Calculated properties

InCuO (space group P4322), at 6 GPa by HSE03 => calculated band gap E$_{g}$ 0.00 eV
dicobalt carbide (space group #58), shear strain of +4.5% between the [001] and [010] directions by DFT-LDA => calculated band gap E$_{g}$ 0.00 eV
HfPtTe$_{4}$ (space group #10) by SCAN => calculated band gap E$_{g}$ 0.00 eV
AlB$_{7}$N$_{8}$ (space group #35), uniaxial [001] strain of -3%, laterally clamped by PBE+D3(BJ) => calculated band gap E$_{g}$ 3.99 eV
hafnium silicate (space group #115), under 20 GPa by PW91 => calculated band gap E$_{g}$ 2.38 eV; vs expt.: HfSiO4 (amorphous) at ambient pressure: band gap = 6.0 eV
CoTe (space group Cmcm) by DFT (PBEsol) => calculated band gap E$_{g}$ 0.00 eV
ZnSiN2 (space group P3m1), at 4.5 GPa by DFT (PBE) => calculated band gap E$_{g}$ 0.74 eV
ZrGeO4 (space group P-4m2), on the lattice of ZrHfO4 by AM05 => calculated band gap E$_{g}$ 0.38 eV